Simulation summary

Compound & Functional & Remark & Dissociation energy at 0 K [eV] \\
\hline
gas-phase dissociation BMe2Et → BMe2 + C2H5 & CCSD(T)//ωB97X-D3(BJ) & not checked against measurements & 4.26 \\
gas-phase dissociation SnHMe → SnMe + H & B2GP-PLYP-D3(BJ)//ωB97X-D3(BJ) & not checked against measurements & 2.50 \\